First-principles data

Crystal, Case, Functional, Remark, Result
S_Ti substitutional defect at the (113) twin boundary in C54-type TiSi2, "most stable site, one solute atom per 0.72 nm², with a the shortest axis and c the longest", DFT (r2SCAN), -, distance from the S solute to the nearest Si atom 2.42 angstrom; distance from the S solute to the nearest Ti atom 2.47 angstrom; net atomic charge of the S solute (Bader) -1.12 e; volume of the Voronoi polyhedron around the S solute 16.5 Å^3
F on O's site in amorphous In-Zn oxide (In:Zn = 2:1), "charge +1, as a fluoride ion, with F bonded to In at 2.20 Å, In at 2.28 Å, In at 2.34 Å", DFT (r2SCAN), a learned potential made the glass, highest harmonic vibrational frequency of the defect atoms (host fixed) 378 cm⁻¹; net atomic charge of that F from Bader analysis -0.81 e
otherwise H-terminated 4H-SiC(000-1) with bilayer steps, "reaction CH3* + H* → CH4(g) (recombinative desorption) at two neighbouring atoms of a step's edge (Si-CH3 and Si-H), periodic surface cell, 2.62 nm²", r2SCAN+rVV10, "a state with two lone dangling bonds may have a lower, spin-polarized form; a structure isn't fully relaxed; its electronic state is in doubt", zero-point vibrational energy (ZPVE) correction to the reaction energy for forming the separated products -0.05 eV
"Hf0.5Zr0.5O2:Be (Pca2₁, 3.12% cation-site substitution, 1.56% of O sites vacant for charge balance)", "relaxed lattice parameters and positions (zero stress), one Zr16Hf15BeO63 SQS, no configurational averaging", r2SCAN+rVV10, -, effective coordination of O atoms 3.2; mean bond length around O 2.105 angstrom
pseudomorphic Zn film on Ag(110), 2 ML film, r2SCAN+rVV10, "two layers have merged into one denser, buckled layer", "work function (WF) 4.34 eV; d_min(first layer–Ag_sub) 2.80 angstrom; Bader charge q per atom, first atomic layer 0.05 e; size of the outermost atomic layer's Hirshfeld spin moment, per atom 0.00 Bohr magnetons"
"Zn-doped Cu(111) (one substitutional dopant, site 2.1 Å below the surface)", -, rev-vdW-DF2, -, perpendicular height of zinc measured from the outermost atoms of the clean surface -2.04 angstrom; off-site displacement of Zn 0.02 angstrom; closest zinc–copper contact distance 2.56 angstrom; Bader charge on Zn 0.24 e; maximum host-atom displacement 0.05 angstrom
S diffusion along the Σ5(310)[001] STGB in fcc Ag, -, RPBE, the same calculation in r2SCAN missed its lab check, sum of migration energy along [001] and any defect formation energy 0.36 eV
w-CoO(0001) with a bridging OH density of 5.7 × 10¹⁴ cm⁻² (Co native oxide model), "reaction Ru(tmm)(CO)3 → C7H5O3Ru* + H* (by C-H scission, and then H2O leaves to the gas, taking the surface's OH with it; Ru(tmm)(CO)3 = tricarbonyl(trimethylenemethane)ruthenium), simulation cell cross-section 1.40 nm²", optB88-vdW//r2SCAN+rVV10, r2SCAN+rVV10 missed its lab check on barriers; a lower path may exist; this method nearly closes the oxide's gap, activation energy E_a referenced to the adsorbed state 0.86 eV; E_TS relative to the separated reactants 0.20 eV
ferroelectric Pca21-phase Hf0.5Zr0.5O2 with uncompensated V_O (3.12% of O sites), "one Hf16Zr16O62 quasi-random supercell as a single-domain (111) film, equibiaxial strain of 0%, Voigt axes set with 1 on the long axis and 3 on the polarization vector counted from the fluorite structure", DFT (LDA), not checked against measurements, "out-of-plane d33,f of a substrate-clamped film -2.29 pm/V"
gas-phase dissociative electron attachment e⁻ + SbH2(NMe2) → SbH2⁻ + NMe2, -, B2GP-PLYP-D3(BJ)//ωB97X-D3(BJ), not checked against measurements, thermodynamic threshold energy at 0 K 0.81 eV
hydroxylated m-HfO2(-111) with terminal and bridging OH coverages of 2.3 and 2.3 nm⁻², "intact adsorbed BuPO3H2, surface concentration Γ = 0.76 nm⁻²", r2SCAN on r2SCAN+rVV10 geometries, "at best metastable, as a reacted form is lower", E_vac(with adsorbate) − E_vac(without adsorbate) -0.23 eV
gas-phase reaction Al(CH3)BrCl → AlBr + CH3Cl, -, ωB97M-V//PBE0-D3(BJ), this method missed its lab check on main-group barriers; the program warned about an electronic state, activation enthalpy at 298 K (one step) 429.2 kJ mol⁻¹